{"formula": "AlAuTe2", "sg": "I-42d, No. 122", "case": "temperature: 300", "xc": "Boltzmann equation in PBEsol", "mean κ_L at 300 K (BTE, PBEsol) [W/mK]": 0.58, "lowest directional κ_L at 300 K from the PBEsol phonon Boltzmann transport equation [W/mK]": 0.55, "ratio of highest to lowest directional lattice thermal conductivity at 300 K from the Boltzmann transport equation with PBEsol": 1.06, "average fractional linewidth Γ/ω at T = 300 K from the phonon BTE with PBEsol force constants [%]": 6.59, "ratio of off-diagonal to total phonon thermal conductivity at 300 K in a PBEsol BTE calculation [%]": 15.57}
{"formula": "Ni2Tl2O7", "sg": "Fd-3m, No. 227", "case": "temperature: 300", "xc": "Boltzmann equation in PBEsol", "mean κ_L at 300 K (BTE, PBEsol) [W/mK]": 5.48, "lowest directional κ_L at 300 K from the PBEsol phonon Boltzmann transport equation [W/mK]": 5.48, "ratio of highest to lowest directional lattice thermal conductivity at 300 K from the Boltzmann transport equation with PBEsol": 1.00, "average fractional linewidth Γ/ω at T = 300 K from the phonon BTE with PBEsol force constants [%]": 1.84, "ratio of off-diagonal to total phonon thermal conductivity at 300 K in a PBEsol BTE calculation [%]": 9.50}